First-principles data

compound & case & theory & remark & result \\
\hline
gas-phase reaction BHBr2 → BBr + HBr & - & ωB97M(2)//ωB97M-V & the same calculation in ωB97M-V missed its lab check on main-group barriers; the saddle lies below the separated products & activation enthalpy at 298 K (one step) 344.5 kJ/mol \\
gas-phase reaction SiCl3(CH2CH2CH3) + B(OH)(OSiH3)2 → SiCl2(CH2CH2CH3)(OB(OSiH3)2) + HCl & second reactant: a molecular model of boron's hydroxyl; surface modeled: silica & PW6B95-D3(BJ)//ωB97X-D3(BJ) & not checked against measurements; part of the path wasn't followed, so the barrier may be higher & activation enthalpy at 298 K (from separated reactants, singlet path) 89.1 kJ/mol \\
gas-phase reaction Si(CH3)3(NHSi(CH3)3) + Si(OH)(CH3)(OSiH3)2 → Si(CH3)(OSiH3)2(OSi(CH3)3) + Si(CH3)3(NH2) & second reactant: a molecular model of a silanol beside a methyl; surface modeled: a low-k organosilicate & r²SCAN-D4//ωB97X-D3(BJ) & not checked against measurements & activation enthalpy at 298 K (from separated reactants, singlet path) 56.5 kJ/mol \\
the gas-phase reaction TiCl3(OEt) → TiHCl3 + MeCHO & - & CCSD(T)//PBE0-D3(BJ) & not checked against measurements; the saddle lies below the separated products & activation enthalpy at 298 K (one step) 231.5 kJ/mol \\
the gas-phase reaction PH2(NHtBu) → PH + tBuNH2 & - & ωB97M-V//PBE0-D3(BJ) & not checked against measurements; the products need a change of spin & activation enthalpy at 298 K (one step) 228.4 kJ/mol; Gibbs energy of activation at 298 K and 1 bar (one step) 228 kJ/mol; Gibbs energy of activation at 500 K and 1 bar (one step) 229 kJ/mol; Gibbs energy of activation at 700 K and 1 bar (one step) 229 kJ/mol \\
gas-phase reaction Nb(NtBu)(NMe2)3 → Nb(NtBu)H(NMe2)2 + MeN=CH2 & - & PBE0-D3(BJ) & not checked against measurements; the saddle lies below the separated products & activation enthalpy at 298 K (one step) 187.1 kJ/mol; activation entropy at 298 K and 1 bar (one step) -4 J/(mol K) \\
the gas-phase reaction Te(NMe2)2 + H2O → Te(NMe2)(OH) + HNMe2 & - & CCSD(T)//PBE0-D3(BJ) & not checked against measurements; the barrier from the reactants' complex may be much higher & activation enthalpy at 298 K (one step, from separated reactants) 38.8 kJ/mol \\
the gas-phase protolysis MoOCl4 + H2O2 → MoO(OOH)Cl3 + HCl & - & PBE0-D3(BJ)//ωB97X-D3(BJ) & the same calculation in ωB97M-V missed its lab check on activation energies & activation enthalpy at 298 K (from separated reactants, singlet path) 17.7 kJ/mol \\
gas-phase reaction Bi(NEt2)3 → Bi(NHEt)(NEt2)2 + C2H4 & - & PBE0-D3(BJ) & not checked against measurements & activation enthalpy at 298 K (one step) 239.2 kJ/mol; activation entropy at 298 K and 1 bar (one step) -10 J/(mol K) \\
gas-phase reaction Ta(CH3)3Cl2 → Ta(CH2)(CH3)Cl2 + CH4 & - & RPBE//PBE0-D3(BJ) & the same calculation in ωB97M-V missed its lab check on main-group barriers & activation enthalpy at 298 K (one step) 148.1 kJ/mol \\
gas-phase abstraction reaction of H atoms with MoBr$_{4}$ to give MoBr$_{3}$ and HBr & - & r²SCAN-D4//ωB97X-D3(BJ) & the same calculation in ωB97M-V missed its lab check on activation energies & activation enthalpy at 298 K (from separated reactants, quartet path) -11.9 kJ/mol \\
gas-phase reaction Ge(dmamp)2 + H2O → Ge(OH)(dmamp) + Hdmamp & dmamp: 1-dimethylamino-2-methyl-2-propoxo & PBE0-D3(BJ) & not checked against measurements; the barrier from the reactants' complex may be much higher & activation enthalpy at 298 K (one step, from separated reactants) 53.0 kJ/mol; activation entropy at 298 K and 1 bar (one step, from separated reactants) -150 J/(mol K) \\
gas-phase reaction Al(CH3CH(CH3)O)(CH3)2 + Si(OCH3)(OSiH3)3 → Al(CH3CH(CH3)O)(CH3O)(CH3) + Si(CH3)(OSiH3)3 & second reactant: a molecular model of a methoxy group; surface modeled: silica & PW6B95-D3(BJ)//ωB97X-D3(BJ) & not checked against measurements & activation enthalpy at 298 K (from separated reactants, singlet path) 2.6 kJ/mol \\
the gas-phase reaction Ag(OEt) → AgH + MeCHO & - & PBE0-D3(BJ) & not checked against measurements & activation enthalpy at 298 K (one step) 106.2 kJ/mol; activation entropy at 298 K and 1 bar (one step) -1 J/(mol K) \\
gas-phase reaction Zr(NMe2)3(NiPr2) → Zr(NHiPr)(NMe2)3 + propene & - & r²SCAN-D4//PBE0-D3(BJ) & not checked against measurements & activation enthalpy at 298 K (one step) 264.9 kJ/mol \\
gas-phase reaction SiH3N(CH3)2 → HN(CH3)2 + SiH2 & - & r²SCAN-D4//PBE0-D3(BJ) & the same calculation in ωB97M-V missed its lab check on main-group barriers; the saddle lies below the separated products & activation enthalpy at 298 K (one step) 255.6 kJ/mol \\